Simulation summary

[r2SCAN+rVV10//rev-vdW-DF2] ring-opening step cyclo[CCCCH(O)CHCH]* -> CCHCHCH(O)CC* on the Mo(321) surface (remark: the same calculation in rev-vdW-DF2 missed its lab check; the barrier may be too low, as DFT didn't follow the whole path): reaction barrier measured from the adsorbed reactant = 0.69 eV
[RPBE//rev-vdW-DF2] the reaction RuO(tmm)* → Ru(tmm)* + O* on Ru(0001), tmm: trimethylenemethane (remark: the saddle has no imaginary mode on a rigid slab): reaction barrier measured from the adsorbed reactant = 0.52 eV